PBE predicts that tetragonal SrHfO₃ (100) (11.4 Å thick layer) has an IP of 6.02 eV.

PBEsol predicts that ordered Ga₀.₅Al₀.₅N (112̄0) (space group P3m1, no. 156) (9.4 Å thick layer) has an IP of 5.87 eV.

PBEsol gives the (100) surface of HfTiO4 (space group P21) (14.6 Å film) an IP of 7.30 eV.

WC gives the (11-20) surface of HfSiC2 (space group P3m1) (5.0 Å film) an IP of 3.69 eV.

MS2 gives a two-dimensional structure of VReSe₃S (remark: doubtful) an IP of 5.17 eV.

Measurements on SiO2 (amorphous) find an ionisation energy of 9.4 eV. LDA gives alpha-quartz SiO₂ (0001) (10.9 Å thick layer) an IP of 8.37 eV.

PBE+D3 predicts that a sheet of SnSSe (space group Cm) (1 layer) (remark: doubtful) has an IP of 6.29 eV.

PBE predicts that ordered AlP₀.₅Sb₀.₅ (112̄0) (space group R3m, no. 160) (8.3 Å thick layer) has an IP of 5.13 eV.

PBE gives CsLuS₂ (112̄0) (space group R3̄m, no. 166) (6.0 Å thick layer) an IP of 3.80 eV.

PBE+D3(BJ) predicts that the (110) surface of LiCuH2 (space group I-42d) (4.5 Å film) has an IP of 4.20 eV.

WC predicts that MgCdSSe (112̄0) (space group R3m, no. 160) (8.3 Å thick layer) has an IP of 6.21 eV.

HSE06@PBE gives a two-dimensional structure of brucite (MgH₂O₂) (1-layer-thick film) an IP of 5.96 eV.

LDA gives Pb₂SnS₂Se (112̄0) (space group P3m1, no. 156) (4.3 Å thick layer) an IP of 4.91 eV.

LDA gives a two-dimensional structure of SnGeS₃ (space group P2₁/c, no. 14) (2-layer slab) an IP of 5.73 eV.

Experiment gives In2O3 (Ia-3) an ionisation energy of 8.15 eV. BLYP predicts that the (010) surface of In2O3 (space group Pbcn) (5.5 Å film) has an IP of 5.95 eV.

PBE predicts that the (11-20) surface of InGaP2 (space group P3m1) (8.1 Å film) has an IP of 5.43 eV.

PBE gives a two-dimensional structure of CdCl₂ (space group R3̄m, no. 166) (3-layer slab) an IP of 7.96 eV.

PBE gives AgGaO₂ (112̄0) (space group P3m1, no. 156) (6.2 Å thick layer) an IP of 6.00 eV.

WC predicts that SnGeSi₄ (010) (space group Imm2, no. 44) (slab thickness 6.0 Å, H-passivated) has an IP of 4.15 eV.

PBEsol gives InAlPSb (112̄0) (space group R3m, no. 160) (10.7 Å thick layer) an IP of 5.02 eV.

HSE06@PBE gives GaAlO₃ (0001) (space group R3̄, no. 148) (4.5 Å thick layer) an IP of 7.21 eV.

PBE gives the (001) surface of anatase-type ZrO2 (space group I41/amd) (10.8 Å film) an IP of 5.93 eV.

PBE+D3(BJ) predicts that a film, in (110) orientation, of InAs (roughly 9 Å in thickness, outermost As sites occupied by P) has an IP of 5.10 eV.

Experimentally, MoTe2 (P63/mmc) has an ionisation energy of 4.9 eV ((0001) face, photoemission). HSE06@PBE predicts that a two-dimensional structure of alpha-MoTe₂ (1-layer-thick film) has an IP of 4.96 eV.